Calculated properties

| formula | symmetry | system | theory | result |
|---|---|---|---|---|
| Pt-Pd-Al compound Pt8PdAl2 | C2/m | (001) surface, 17.8 Å film | r²SCAN | density of states within about 0.2 eV of the Fermi level 0.742 states/eV per atom |
| FeCo2Ni2 | R3m | (11-20) surface, 6.1 Å film | PBEsol | density of states within about 0.2 eV of the Fermi level 1.205 states/eV per atom; spin polarisation near the Fermi level -74.60 %; largest spin moment on one atom 2.929 μB |
| W-Ag compound WAg | Cmme | - | LDA | density of states within about 0.2 eV of the Fermi level 0.514 states/eV per atom; mean Fermi velocity 5.521 10⁵ m/s |
| Zr4NS | I41md | (100) surface, 7.9 Å film | r²SCAN+SOC | density of states within about 0.2 eV of the Fermi level 0.845 states/eV per atom |
| Rh-Au compound RhAu8 | I4/mmm | (001) surface, 8.1 Å film | HSE06 | density of states within about 0.2 eV of the Fermi level 0.270 states/eV per atom |
| θ-tantalum(III) nitride | - | - | LDA | density of states within about 0.2 eV of the Fermi level 0.038 states/eV per atom |
| yttrium nitride (Y4N3) | I4/mmm | - | HSE06 | density of states within about 0.2 eV of the Fermi level 0.251 states/eV per atom |
| W-Ga-Al compound W2Ga2Al7 | C2/m | (010) surface, 8.1 Å film | HISS+SOC | density of states within about 0.2 eV of the Fermi level 0.430 states/eV per atom |